## a free-standing (112) film of 7 cation layers cut from tetragonal (P42/nmc) HfO2, indexed on a 3.6 × 3.6 × 5.2 Å cell, bare
PBEsol on r2SCAN+rVV10 geometries results
remark: not checked against measurements
total energy of the corresponding bulk phase relative to the bulk m-phase (P21/c): 134.8 meV per cation